Simulation summary

Q: What does PBE give for tetragonal Ta2NbCo9 in P4/mmm (uniaxial strain ∥ [110]: +0.75%)?
A: The a-axis lattice constant is 3.651 Å, the c is 10.88 Å, the crystal density is 11.28 g/cm^3, the ⟨d_NN⟩ is 2.570 Å, the minimum distance from Nb to its nearest neighbors is 2.569 Å and the maximum first-shell Nb–neighbour separation r_max is 2.592 Å.